Relaxed structures from a DFT study of gaseous S(OiPr)2; name: diisopropoxosulfur

They can include metastable forms and fragments. An ion may have rearranged or come apart. Learned potentials proposed many of the starting structures.

The neutral form of S(OiPr)2 (6 C, 14 H, 2 O and 1 S atoms, singlet), relaxed in ωB97X-D3(BJ):
23
pbc="F F F"
S 1.616 -0.136 1.019
C 0.432 0.218 -2.051
C 1.452 1.068 -1.308
C 1.49 2.51 -1.786
O 1.132 1.121 0.109
H -0.579 0.637 -1.92
H 0.666 0.202 -3.127
H 0.433 -0.814 -1.675
H 2.453 0.611 -1.398
H 0.503 2.982 -1.66
H 2.229 3.091 -1.214
H 1.76 2.55 -2.853
C -1.268 -2.524 1.941
C -0.689 -1.128 1.789
C -1.69 -0.121 1.242
O 0.444 -1.255 0.888
H -2.118 -2.51 2.64
H -0.509 -3.222 2.325
H -1.624 -2.899 0.968
H -0.296 -0.772 2.758
H -2.558 -0.046 1.916
H -1.233 0.874 1.147
H -2.046 -0.439 0.249

The cation of S(OiPr)2 (6 C, 14 H, 2 O and 1 S atoms, charge +1, doublet), relaxed in ωB97X-D3(BJ):
23
pbc="F F F"
S 1.221 -1.056 -0.028
C 0.296 1.224 -2.465
C 1.438 1.089 -1.483
C 2.065 2.384 -1.021
O 0.865 0.443 -0.231
H -0.496 1.868 -2.055
H 0.675 1.688 -3.388
H -0.13 0.244 -2.729
H 2.208 0.392 -1.86
H 1.305 3.051 -0.587
H 2.858 2.206 -0.281
H 2.513 2.888 -1.89
C -1.231 -1.672 2.917
C -0.979 -1.08 1.551
C -1.864 -1.601 0.441
O 0.469 -1.468 1.236
H -2.238 -1.372 3.244
H -0.505 -1.299 3.653
H -1.187 -2.771 2.885
H -0.96 0.018 1.584
H -2.906 -1.338 0.678
H -1.624 -1.144 -0.532
H -1.796 -2.696 0.362

The anion of S(OiPr)2 (6 C, 14 H, 2 O and 1 S atoms, charge -1, doublet), relaxed in ωB97X-D3(BJ):
23
pbc="F F F"
S -0.882 0.251 0.276
C 1.952 2.179 0.302
C 0.487 2.629 0.349
C 0.342 4.1 -0.054
O -0.308 1.846 -0.494
H 2.341 2.271 -0.727
H 2.589 2.778 0.978
H 2.015 1.121 0.6
H 0.136 2.517 1.399
H 0.687 4.244 -1.093
H -0.715 4.404 -0.002
H 0.933 4.762 0.605
C -1.714 -3.711 0.482
C -1.116 -2.45 -0.151
C 0.147 -2.775 -0.957
O -0.846 -1.519 0.856
H -1.97 -4.467 -0.283
H -2.626 -3.455 1.045
H -0.992 -4.158 1.188
H -1.864 -2.026 -0.859
H -0.056 -3.498 -1.768
H 0.543 -1.847 -1.399
H 0.919 -3.197 -0.29
